DFT results

formula  system  functional  remark  core-level Zr 3d5/2 binding energy (from the vacuum level of the adsorbate-free surface, calibrated to one measured line) [eV]
monoclinic ZrO2(-111) hydroxylated to 4.5 bridged OH groups/nm²  surface Zr atom (bonded to 6 O; 1.3 Å below the adsorbate-free surface's top heavy atom) beside the adsorbed product of the step O-H* + (O)2Zr(C5H5)(NMe2)* → (O)3Zr(C5H5)* + HNMe2 (earlier: ZrCp(NMe2)3 binds at O-H and loses NMe2 as HNMe2, then the grafted group loses NMe2 as HNMe2 to another O-H), adsorbate coverage of 0.75 per nm²  r2SCAN ΔSCF on r2SCAN+rVV10 geometries  its lab check passed, but had no case like this; its calibration, in a metal, may not carry over; the product may have lower forms; less sure for a transition metal in a compound  186.03